Computed values

formula & symmetry & system & theory & remark & result \\
\hline
Ge(111) bearing one H per top Ge atom, following adsorption of 4.8 H per nm² & - & removal of one surface atom as GeH4(g), 1.25 nm² cell & r2SCAN+rVV10 & not checked against measurements; a rebuilt layer, which a real surface needn't reach; an upper bound & removal energy (at the easiest site found, with any ligands taken from the surface) 1.46 eV \\
Ge3≡Ge• dangling bond near the GeO$_2$/Ge(001) interface & - & 1.5 Å into the Ge from interface 2, total charge -1, reaction: Ge-H → H in one of that atom's back bonds & r²SCAN & one path at one site in one model; not checked against measurements & energy of the transition state relative to the neutral passivated site alone and an electron at the conduction edge of Ge 1.42 eV; energy of the final state relative to the neutral passivated site alone and an electron at the conduction edge of Ge 1.05 eV \\
Ni$_3$Si & Pm$\bar{3}$m & vacancy-assisted W migration, on Ni's site, paired with a vacancy of Ni, rich limits set by the pure elements or spontaneous vacancies, ignoring other compounds & RPBE on r2SCAN geometries & the same calculation in r2SCAN missed its lab check; an upper bound; diffusion in real samples may be far faster & activation energy of diffusion with equilibrium vacancies (Ni-rich) 2.07 eV; activation energy of diffusion with equilibrium vacancies (Si-rich) 1.50 eV \\
α-cristobalite SiO$_2$(101) with 4.9 Q³ silanols/nm² & - & O atom (in C10H28GeO2SbSi2; bonded to C and Ge; accepting an H bond from O; one of 2 alike) of the adsorbed product of the step O-Ge(OEt)3* + Sb(SiMe3)3 → O-Ge(OEt)2(Sb(SiMe3)2)* + SiMe3(OEt) (earlier: Ge(OEt)4 binds at O-H and loses OEt as EtOH), coverage 0.61 per nm² & HSE06 ΔSCF on r2SCAN+rVV10 geometries & its lab check passed, but had no case like this; the product may have lower forms; less sure, as electrons probably drifted into a level that the hole pulls down & core-level O 1s binding energy (from the vacuum level of the adsorbate-free surface, calibrated to one measured line) 537.46 eV; core-level O 1s binding-energy shift (relative to the substrate's own line) -0.49 eV \\
amorphous Ga-Zn-O with Ga:Zn = 5:1 & - & O atom (bonded to 3 Ga; 3.68 Å from the defect) at interstitial H (charge -1; as a hydroxyl; nearest metals Ga at 2.5 Å, Ga at 2.8 Å, Ga at 2.8 Å, Ga at 2.8 Å and Zn at 3.2 Å) & LAK on r2SCAN geometries & such values missed their lab check; a learned potential made the glass; metals trap two of the electrons & quadrupole coupling C_Q of ¹⁷O -4.68 MHz \\
polar orthorhombic (Pca21) ZrO2 with Mg on 6.25% of the cation sites and W on 6.25% of the cation sites & - & stress-free, one quasi-random Zr28Mg2W2O64 cell, lowest unconstrained path found for polarization reversal in 32 formula units & DFT-LDA & not checked against measurements & switching barrier 22.6 meV per formula unit \\
amorphous In-Ga-Zn oxide (In:Ga:Zn = 1:4:1) & - & O atom (bonded to 1 In, 1 Ga and 2 Zn at 1.85 to 2.41 Å), defect-free, quenched sample 4 & HSE06 on r2SCAN geometries & such values missed their lab check; a learned potential made the glass & quadrupole coupling C_Q of ¹⁷O 3.49 MHz \\
Si(111), with one OH on each top Si atom & - & ordered monolayer of the silanetriol C8H20O3Si (O-H* + R-Si(OH)3 → O-Si(OH)2R* + H2O, R = octyl), 3.13 molecules per nm², 2 per cell & optB88-vdW on rev-vdW-DF2 geometries & this kind of calculation missed its lab check; such changes were mostly too negative; the silanes aren't cross-linked & change in work function on coating (the step in the vacuum level, with no band bending) 0.28 eV \\
isolated Y adatom on the bare RuAl(110) surface & - & - & rev-vdW-DF2 & the same calculation in r2SCAN+rVV10 missed its lab check on metal adatoms & adsorption energy from the free atom (negative if bound) -5.687 eV \\
beta-Ga$_2$O$_3$ & C2/m & Li substitutional on Ga adjacent to a Zr substitutional on Ga, charge +1, spin 1, on the Ga site with 4 O at a mean 1.84 Å and the Ga site with 6 O at a mean 2.00 Å, about C1 symmetry, nucleus: Zr with 6 O at 2.03 to 2.17 Å, part of the defect, 4.85 Å from the atom with the most spin & HSE & - & net spin on the atom (in its Voronoi cell) 0.000 electrons \\
PF$_3$-precovered Mo(110) (3.6 PF$_3$ per nm²) with adsorbed HCOOH & - & 1.12 nm² cell & rev-vdW-DF2 & this method missed its lab check on clean surfaces & adsorption energy (negative if bound) -1.84 eV; change in adsorption energy from the clean surface (positive if weaker) -0.15 eV \\
product complex (PC) for the ligand exchange PtF$_6$(g) + TiCl$_4$(g) → PtClF$_5$(g) + TiCl$_3$F(g) & - & triplet & ωB97X-D3(BJ) & - & entropy at 298 K and 1 bar relative to the separated reactants -142.0 J/(mol K); F-Ti distance (additional bond between the two reactants) 2.10 Å; F-Cl distance (additional bond between the two reactants) 4.07 Å; F-Cl Mayer bond order (additional bond between the two reactants) 0.17; total Hirshfeld charge on the first reactant's atoms -0.28 e; net spin population on the first reactant's atoms 0.80 \\
anatase O$_2$Ti & - & Mn substitutional on Ti, net spin 2 μB at charge +1 and 3 μB at charge 0 & r²SCAN & the same atoms are lower as another defect; the spin is unsure; may be a broken-symmetry spin state; the host itself traps this carrier about as well; this method missed its lab check & transition level above valence band (+1/0) 0.07 eV; transition level below conduction band (+1/0) 2.45 eV \\
AlH2Cp adsorbed on Al/Cu-terminated θ-CuAl2(101) & - & - & detailed balance with unit sticking on r2SCAN+rVV10//rev-vdW-DF2 & the same calculation in rev-vdW-DF2 missed its lab check on binding energies & log10 of the desorption rate constant in s⁻¹ (200 °C) -1.3; log10 of the desorption rate constant in s⁻¹ (300 °C) 2.0; log10 of the desorption rate constant in s⁻¹ (400 °C) 4.2 \\
amorphous Ga-Zn-O with Ga:Zn = 1:2 & - & Zn atom (neighbours O at 1.96, 1.97, 2.02 and 2.06 Å; nearest metal Zn at 2.86 Å; 3.05 Å from the defect) at interstitial H (charge +1; as a hydroxyl; nearest metals Zn at 2.3 Å, Zn at 2.4 Å, Ga at 2.6 Å, Zn at 2.7 Å and Zn at 3.1 Å) & HSE06 ΔSCF on r2SCAN geometries & not checked against measurements; a learned potential made the glass; includes a lasting rearrangement of the glass; without the cell's charged background, about 0.2 eV higher per unit of positive charge & core-level Zn 2p binding-energy shift (relative to its element's mean in the defect-free film) 0.26 eV \\
bare β-Si3N4(0001) & - & reaction SiH2(NEt2)2 → SiH2(NEt2)* + NEt2* (dissociative adsorption), 1.50 nm² cell & rev-vdW-DF2//r2SCAN+rVV10 & r2SCAN+rVV10 missed its lab check on barriers & activation barrier (from the adsorbed state) 2.66 eV; transition-state energy (relative to the separated reactants) -1.04 eV \\